Within r2SCAN, N on Si's site with added H near the interface of SiO2 on Si0.75Ge0.25(001) strained to Si (3.8 Å into the Si0.75Ge0.25 from interface 1) (remark: one site in one model; the passivant doesn't stay bonded at the defect; not checked against measurements) is found to have a binding energy (positive if bound) relative to interstitial H 8.3 Å into the Si0.75Ge0.25 (Fermi level at the VBM of Si0.75Ge0.25) of 1.87 eV, a binding energy (positive if bound) relative to interstitial H 8.3 Å into the Si0.75Ge0.25 (Fermi level at mid-gap of Si0.75Ge0.25) of 2.00 eV and a binding energy (positive if bound) relative to interstitial H 8.3 Å into the Si0.75Ge0.25 (Fermi level at the CBM of Si0.75Ge0.25) of 1.43 eV.